KCu₄Se₃ (space group P4/mmm, tetragonal) by r2SCAN -> stiffness coefficient c11 79.9 GPa, stiffness coefficient c12 18.5 GPa, stiffness coefficient c13 38.5 GPa, stiffness coefficient c33 59.7 GPa, stiffness coefficient c44 17.0 GPa, stiffness coefficient c66 11.8 GPa